Computed values

formula & case & theory & remark & C 1s BE (vs. E$_{vac}$ of the adsorbate-free surface, one-point calibration to experiment) [eV] \\
\hline
(101) surface of α-cristobalite SiO$_{2}$ with a single-silanol density of 4.9 nm⁻² & C atom (in C12H15HfS; bonded to 3 H and C; one of 2 alike) of the adsorbed product of the step O-Hf(MeCp)2(OMe)* + H2S → O-Hf(MeCp)2(SH)* + MeOH (earlier: Hf(MeCp)2Me(OMe) binds at O-H and loses Me as CH4), coverage 0.61 per nm² & r2SCAN ΔSCF on r2SCAN+rVV10 geometries & its lab check passed, but had no case like this; the product may have lower forms & 290.32 \\